When Ca(SH)Br (P63mc) is calculated with G0W0 with the Bethe-Salpeter equation (from r2SCAN), the theoretical optical gap by G0W0 and the Bethe-Salpeter equation is 5.73 eV and the energy of the lowest direct exciton by G0W0 and the Bethe-Salpeter equation is 5.73 eV.